{"compound": "a-Al2La", "system": "prepared by the melt-quenching technique", "method": "DFT-PBEsol", "remark": "a learned potential made the glass", "DOS at EF [states/(eV atom)]": 0.65, "energy above the Fd-3m crystal [eV/atom]": 0.234}